Relaxed structures from a DFT study of the gas-phase ligand exchange SiH2ClCH2CH3 + Zn(C2H5)2 → SiH2(CH2CH3)2 + Zn(C2H5)Cl

They can include metastable forms and fragments. Learned potentials proposed many of the starting structures.

A free molecule (4 C, 12 H and 1 Si atoms, singlet), relaxed in ωB97X-D3(BJ):
17
pbc="F F F"
C -1.772 0.012 -1.15
H -2.737 0.513 -1.332
H -1.883 -0.592 -0.234
H -1.602 -0.69 -1.983
C -0.619 1.015 -1.022
H -0.802 1.705 -0.181
H -0.558 1.649 -1.924
Si 1.045 0.185 -0.77
H 1.39 -0.607 -1.986
H 2.098 1.226 -0.584
C 1.017 -0.944 0.728
H 2.02 -1.39 0.845
H 0.335 -1.787 0.523
C 0.6 -0.22 2.014
H 1.268 0.631 2.23
H -0.423 0.183 1.935
H 0.623 -0.888 2.89
